SrAg2Te2(100) surface (space group No. 139), film 4.2 angstroms in thickness
functional: DFT-r2SCAN
electron affinity: 3.25 eV

CaOCl, neutral chlorine vacancy (V(Cl)) in a sheet, 24 atoms per supercell
functional: MS0
remark: doubtful
electron affinity: 4.50 eV

Cu2HfS3(010) surface (space group No. 11), film 3.6 angstroms in thickness
functional: HISS
electron affinity: 3.86 eV

wurtzite GaP(11-20) surface, film 5.7 angstroms in thickness
functional: DFT (LDA)
electron affinity: 4.68 eV
experimental value: GaP (cubic, F-43m): electron affinity 4 eV